Computed values

Fe diffusion via vacancies in CW (P6̄m2, #187) (W-site substitutional–vacancy pair, vacancy also on the W site) was studied in PBEsol on r2SCAN geometries, where its magnetic moment of Fe at the transition state equals 0 μ_B.

Within PBEsol on r2SCAN geometries, a substitutional K dopant (K_Zr) in Zr (P6₃/mmc, #194) (remark: not checked against measurements) is found to have a heat of solution of K from bulk potassium of 3.24 eV.

Within binary-encounter-Bethe (BEB) theory on G0W0 levels//ωB97X-D3(BJ), gaseous CuCp(CNMe) (name: (cyclopentadienyl)(methyl isocyanide)copper) (remark: not checked against measurements) is found to have a total ionization cross section at an incident electron energy of 50 eV of 21.4 Å², a total ionization cross section at an incident electron energy of 70 eV of 23.0 Å², a total ionization cross section at an incident electron energy of 100 eV of 22.9 Å², a total ionization cross section at an incident electron energy of 200 eV of 19.1 Å², a total ionization cross section at an incident electron energy of 500 eV of 11.9 Å² and a total ionization cross section at an incident electron energy of 1000 eV of 7.47 Å².

An In atom (bonded to 5 O; 3.82 Å from the defect) at interstitial H (charge +1; as a hydroxyl; nearest metals Zn at 2.5 Å, In at 2.6 Å, In at 2.7 Å, In at 2.9 Å and In at 3.1 Å) in a-InZnO (In:Zn = 5:1) was studied in r2SCAN meta-GGA (remark: such values missed their lab check, which had only other elements; a learned potential made the glass), where its ¹¹⁵In nuclear quadrupole coupling constant (C_Q) equals 159 MHz and its electric field gradient asymmetry parameter equals 0.49.

Interstitial C (Cᵢ) diffusion in NTi (Fm3̄m, #225) (at the energy minimum C displaces one N atom and sits on its lattice site) was studied in PBEsol on rescaled r2SCAN geometries (remark: not checked against measurements; a lower path may have been missed), where its migration barrier for 3D diffusion without ZPE correction equals 1.53 eV and its migration energy E_m for three-dimensional diffusion including r2SCAN ZPE equals 1.50 eV.

a Σ7 (321)[1̄11] symmetric tilt boundary in fcc Au doped substitutionally with Bi (GB coverage: 1 Bi/(0.32 nm²), loading: tension along the GB normal, T: 0 K, lateral lattice: fixed, bicrystal: 44 sites, min. width: 5.1 Å, GB spacing: 12 Å) was studied in RPBE (remark: not checked against measurements; a rearranged structure's, as its atoms slid first; usually a few % past an instability), where its peak normal stress σ_max in an ab initio tensile test equals 5.5 GPa.

cubic rocksalt (B1) AlN with lithium and phosphorus substituting 12.5% and 12.5% of the cations, respectively (cell and ions relaxed to zero stress, single Al₃₆Li₆P₆N₄₈ SQS cell) was studied in r2SCAN+rVV10, where its ECN of N equals 5.2 and its mean bond length around N equals 1.970 Å.

Within r2SCAN meta-GGA, AsB (F4̄3m, #216) ((110) equi-biaxial tensile straining with free Poisson relaxation perpendicular to the plane) is found to have a small-strain biaxial modulus of 365 GPa.